crystal  space group  system  theory  remark  result
Be8VZn4  I4/mmm, No. 139  -  DFT-PBE  -  formation energy from the elements -0.01 eV/atom
Sn3CdO4  -  ultrathin sheet  HSE06@PBE  doubtful  conduction band minimum below the vacuum level 3.46 eV
Ag2GaAlTe4  I-4, No. 82  -  DFT-PBE  -  directionally averaged hole effective mass (harmonic mean) 0.161 m0
Sn2SSe  -  sheet  HSE06@PBE  -  calculated direct band gap 1.349 eV